Calculated properties

Task: estimate the HSE06 result for Ca₃Cr₂O₇ (space group I4/mmm) (remark: not the ground state; doubtful).
Answer: calculated E_gap 0.21 eV

Q: What does PET-OMat-S+D3(BJ) (machine-learned potential) give for YAgSe2 (space group P-421m)?
A: The bulk modulus K is 55 GPa.